Simulation summary

Within r²SCAN+rVV10, W(CO)6 adsorbed on bare wurtzite ZnO(10-10) (coverage 0.75 per nm², intact) (remark: not checked against measurements) is found to have a ΔE<sub>ads</sub> (negative means binding) of -1.55 eV.
A random O atom in a-InGaZnO<sub>4</sub> obtained at a quenching rate of 3 K ps⁻¹ (defect-free) was studied in r²SCAN with half a core hole (remark: such values missed their lab check; a learned potential made the glass), where its ⟨E<sub>onset</sub>⟩ of the O K edge (mean of 64 sites, σ<sub>abs</sub> = 0.25 Mb, broadening 1 eV, aligned to exp. ZnO peak) equals 532.16 eV, its 64-site minimum of the O K-shell photoabsorption threshold E<sub>th</sub> (0.25 Mb crossing, 1 eV smearing, calibrated to the experimental ZnO peak position) equals 531.06 eV, its photon energy at which the O K-edge absorption cross-section rises to 0.25 Mb (highest of 64 sites, 1 eV broadening, calibrated on the experimental ZnO peak) equals 533.64 eV, its standard deviation (1σ) of the O K-edge absorption onset over 64 sites equals 0.58 eV and its site-averaged oxygen K-edge X-ray absorption onset for the 8 atoms bound to 2 gallium and 1 zinc (taken at 0.25 Mb after 1 eV broadening and calibration to the experimental peak of ZnO) equals 532.73 eV.
solid Gd(C13H28N3)3 (C13H28N3 has SMILES CC(C)N=C([N-]C(C)C)N(C(C)C)C(C)C) (molecular crystal, space group P21/c, 4 formula units per primitive cell, hypothetical packing copied from the Ce analogue) was studied in rev-vdW-DF2, where its ⟨Gd–N⟩ equals 2.413 angstrom, its intermolecular d<sub>min</sub>(H···H) equals 2.09 angstrom, its minimum intermolecular C–H distance equals 2.78 angstrom and its intermolecular d<sub>min</sub>(C···C) equals 3.45 angstrom.
SiClF<sub>2</sub>(ads) → SiClF(ads) + F(ads) on clean Si-terminated ZrSi<sub>2</sub>(021), axes c < a < b was studied in rev-vdW-DF2 (remark: not checked against measurements), where its ΔE<sub>rxn</sub> (species adsorbed separately) equals -0.07 eV.
One impact of a neutral 25 eV F atom on Si(100)-(2×1), with one Cl on each dimer atom (incident along the normal, aimed at a point 0.1 Å from the highest Si atom, on a line that passes 0.75 Å from Cl 1.9 Å above the top and 0.10 Å from Si at the top, slab at 0 K, depths below the host's highest atom, negative above it) was studied in r²SCAN molecular dynamics (remark: one trajectory, not a mean), where its shortest projectile–atom distance in the 22.5 fs snapshot equals 1.80 angstrom, its shortest projectile–atom distance in the 27.7 fs snapshot equals 1.94 angstrom, its shortest projectile–atom distance in the 59.8 fs snapshot equals 2.01 angstrom, its shortest projectile–atom distance in the 138.5 fs snapshot equals 1.80 angstrom, its shortest projectile–atom distance in the 276.7 fs snapshot equals 1.73 angstrom and its shortest projectile–atom distance in the 363.2 fs snapshot equals 1.75 angstrom.
Within ωB97M-V/SMD//B3LYP-D4 with 12 explicit outer waters plus a DLPNO-CCSD(T) correction found without them, the reaction [Ge(OH)<sub>5</sub>]⁻(aq) + C<sub>7</sub>H<sub>6</sub>O<sub>3</sub>(aq) ⇌ [Ge(C<sub>7</sub>H<sub>4</sub>O<sub>3</sub>)(OH)<sub>3</sub>]⁻(aq) + 2 H<sub>2</sub>O (ligand, in any protonation state: salicylate) (remark: not checked against measurements, and ωB97M-V/SMD's mean absolute error on binding constants is 2.5 log units) is found to have a log K at 25 °C of 8.6.
Within r²SCAN+rVV10, the band of the antisymmetric N-C stretch of CH3 bonded to N (mixed with the rock of CH3 bonded to N; one mode per cell) at the reacting site before the step SiMe3* → SiMe2* + Me* (earlier: SiMe3(NMe2) dissociates at its bond to NMe2) on clean Ru(0001) (cell area 1.0 nm²) (remark: not checked against measurements) is found to have an IR intensity per cell from the dynamic dipole normal to the surface of 0.0 km/mol.
an O vacancy near the interface of SiO2 on Si0.5Ge0.5(001) strained to Si (5.7 Å into the amorphous SiO2 from interface 1, total charge 0, reaction: Si-Si + a free H atom → Si• + H-Si, or a bridge of H) was studied in RPBE (remark: one path at one site in one model; not checked against measurements), where its energy of the TS with respect to the neutral site alone and an isolated hydrogen atom equals 0.15 eV and its E<sub>FS</sub> relative to neutral site + free H atom equals -0.91 eV.
Within ωB97M-V//ωB97X-D3(BJ), the gas-phase dissociation SbH2(OtBu)⁺ → SbH2⁺ + OtBu (remark: not checked against measurements; the ion is at best metastable) is found to have an energy of dissociation at 0 K of 2.70 eV.
Within r²SCAN molecular dynamics, one impact of a neutral 25 eV Cl atom on clean TiN(100) (along the surface normal, targeted 0.1 Å off the highest Ti atom, path 0.10 Å from Ti (0.2 Å deep) and 0.10 Å from N (2.2 Å deep), 0 K slab, depth zero at the host's highest atom, positive downward) (remark: one trajectory, not a mean) is found to have a depth of the projectile at t = 0.7 fs of -3.36 angstrom, a depth of the projectile at t = 5.8 fs of -2.73 angstrom, a depth of the projectile at t = 10.9 fs of -2.10 angstrom, a depth of the projectile at t = 16.2 fs of -1.48 angstrom, a depth of the projectile at t = 20.3 fs of -1.16 angstrom and a depth of the projectile at t = 31.9 fs of -1.44 angstrom.
An F atom (in HF, which has no bond to the surface; bonded to H; donating an H bond to F) of reacted F2 (split into HF (with H from the slab, with no bond to the surface) and F (on Ge)) on Ge(100)-(2×1) with two H atoms per dimer, one at each end (adsorbed at a surface density of 0.78 × 10¹⁴ per cm²) was studied in r²SCAN ΔSCF on r²SCAN+rVV10 geometries (remark: not checked against measurements; other products may be lower), where its F 1s core-level shift with respect to F bound to another F in gaseous F<sub>2</sub> equals -6.10 eV, its initial-state component of the F 1s binding-energy shift with respect to F bonded to one other F in the free F<sub>2</sub> molecule equals -4.00 eV and its core-hole relaxation part of ΔE<sub>B</sub>(F 1s) w.r.t. F bound to a neighbouring F in gas-phase F<sub>2</sub> equals -2.10 eV.
An O atom (in OH; bonded to H, and to 2 W of the surface; donating an H bond to O) of reacted BuPO3H2 (split into C4H10O2P (on W) and OH (on W)) on clean W(110) (adsorbed at a surface density of 0.67 × 10¹⁴ per cm²) was studied in r²SCAN ΔSCF on r²SCAN+rVV10 geometries (remark: its lab check passed, but had no case like this; other products may be lower), where its O 1s binding energy (referenced to the Fermi level, calibrated to one measured line) equals 531.38 eV.
Within rev-vdW-DF2, the band of the Hf-N stretch of N bonded to two C and Hf (mixed with the rock of CH3 bonded to N; symmetric N-C stretch of CH3 bonded to N; 2 modes per cell) at the reacting site after the step Zr-O-H* + Hf(NMe2)4 → Zr-O-Hf(NMe2)3* + HNMe2 (earlier: ZrCl4 binds at O-H and loses Cl as HCl, then H2O replaces the grafted group's Cl with OH, releasing HCl (three times)) on α-cristobalite SiO2(101) with 4.9 single silanols per nm² (1.6 nm² cell) (remark: such values missed their lab check in r2SCAN+rVV10; the product may have lower forms) is found to have an intensity-weighted harmonic frequency ΣI_iω_i/ΣI_i of 526 cm-1.
The etch step (*NH)2(*O)SiF + HCl(g) → (*NH)(*O)SiClF + *NH2 (HCl breaking the Si-N back bond) on amorphous Si2N2O with 1.7 NH2, 3.4 OH and 3.4 NH per nm² (at the Si that starts bonded to F at 1.59, O at 1.64, N at 1.69 and N at 1.71 Å, whose 1.71 Å bond breaks, 1.18 nm² cell) was studied in rev-vdW-DF2//r²SCAN+rVV10 (remark: not checked against measurements; a proton is already shared or passed in the adsorbed state; one patch of a glass that a learned potential made; one site of one small amorphous model; the surface is metastable, as it has a lower form), where its E<sub>ads</sub> of the reactant (negative if bound) equals -0.85 eV.
Within r²SCAN-D4//ωB97X-D3(BJ), the gas-phase ligand exchange NiH(tmeda)Cl + SiH4 → NiH2(tmeda) + SiH3Cl (tmeda: tetramethylethylenediamine) (remark: not checked against measurements; a ground state's spin is unsure) is found to have a Δ<sub>r</sub>H(298 K) of 37.5 kJ mol⁻¹.
Within ωB97M-V/SMD//B3LYP-D4, the fourth transition state in the aqueous cleavage of the Ge-O bond of Ge(OH)-OGeOH (a cluster model of GeO) by HF with H3O⁺ (3 further explicit waters, etchant at 1 mol/L, its parts already together, associative path; at this point: Ge-O forms and Ge-O breaks) is found to have an IAO net charge q(Ge) of the central atom of 1.01 e, an IAO atomic charge on the departing O atom of -0.86 e and a Wiberg bond order (WBO) of the forming germanium–oxygen bond of 0.46.
Within TASK, N on O's site near the interface of amorphous Al2O3 on β-Ga2O3(-201) (3.3 Å from interface 1 on the β-Ga<sub>2</sub>O<sub>3</sub> side) (remark: one site in one model; the same calculation in HSE06 missed its lab check) is found to have a thermodynamic transition level ε(+2/0) relative to the β-Ga<sub>2</sub>O<sub>3</sub> VBM of 0.73 eV and a thermodynamic transition level ε(0/-1) relative to the β-Ga<sub>2</sub>O<sub>3</sub> VBM of 2.06 eV.
Within LAK ΔSCF on r²SCAN geometries, an O atom (of a hydroxyl; neighbours In at 2.20 Å (which has 6 O), In at 2.21 Å (5 O); H at 1.002 Å; 1.0 Å from the defect) at interstitial H (charge +1; as a hydroxyl; nearest metals In at 2.4 Å, In at 2.6 Å, Ga at 3.0 Å, In at 3.1 Å and In at 3.3 Å) in amorphous In-Ga-Zn-O (In:Ga:Zn = 3:2:1) (remark: a learned potential made the glass; without the cell's charged background, about 0.2 eV higher per unit of positive charge) is found to have an O 1s binding energy relative to the average for oxygen in the defect-free film of 1.04 eV.
Within ωB97M-V/C-PCM//B3LYP-D4, hydrolysis of the Ga–P bond in the GaP cluster model Ga(OH)<sub>2</sub>(H<sub>2</sub>O)-PH<sub>2</sub> by H2O in aqueous solution (6 extra explicit H2O, pure water, hydrolysis reaction) (remark: this method missed its lab check; in ωB97M-V/SMD it lies below a neighboring minimum, so is no barrier from that side; includes the metal's uptake of water; the metal may hold too few waters) is found to have a ΔG of TS2 vs. separated reactants (Ga–P cleavage, 25 °C) of -11.8 kJ mol⁻¹.
The reaction Zr* + 4 F* + NH3(g) → Zr vacancy + ZrF4(NH3)(g) at a top Zr atom (originally bonded to 6 F; already out on the surface, 6.4 Å from its lattice site) on fluorinated m-ZrO<sub>2</sub>(-111) with 18.0 F/nm² (1.33 nm² supercell with the surface rebuilt) was studied in ωB97M-V//r²SCAN+rVV10 (remark: not checked against measurements; the surface has many rebuilt forms, and lower ones may exist; the surface is metastable, as it has a lower form), where its energy change of the overall reaction per etched atom equals 1.49 eV.
F on O's site in amorphous In-Ga-Zn oxide (In:Ga:Zn = 1:1:2) (at an O site originally bonded to Ga at 1.82 Å, Zn at 1.96 Å, Zn at 1.97 Å) was studied in HSE (remark: a learned potential made the glass; not checked against measurements; one site in one model), where its Fermi level, counted upwards from the conduction band minimum, at which the ion takes two electrons and parts into a neutral O vacancy and a distant ion (charge +1) equals 0.47 eV.
Within HSE06 on r²SCAN geometries, a Ga atom (bonded to 4 O at 1.82 to 1.91 Å) in In-Ga-O in the amorphous phase (In:Ga at. ratio 1:5) (defect-free, melt-quenched sample 6) (remark: such values missed their lab check; a learned potential made the glass) is found to have a ⁷¹Ga quadrupole coupling C_Q (eQV_zz/h) of -10.6 MHz.
Within r²SCAN ΔSCF on r²SCAN+rVV10 geometries, a C atom (bonded to 3 H and Al; C-Al 1.98 Å) of intact adsorbed AlMe3 on bare monoclinic HfO2(001) (coverage 0.95 per nm²) (remark: its lab check passed, but had no case like this; the surface is metastable, as it has a lower form; at best metastable, as a reacted form is lower) is found to have a C 1s BE (vs. E<sub>vac</sub> of the adsorbate-free surface, one-point calibration to experiment) of 288.54 eV.
Ni on Y's site in cubic Y2O3 (Ia-3) (on the Y site with 6 O neighbours at a mean 2.28 Å, net spin 1 μB at charge +2 and 0 μB at charge +1, in a metastable form at charge +2) was studied in HISS (remark: the same atoms are lower as another defect), where its mass-weighted atomic displacement between the relaxed +2 and +1 charge states equals 2.86 amu^½ Å and its largest single-atom relaxation between charge states +2 and +1 equals 0.21 angstrom.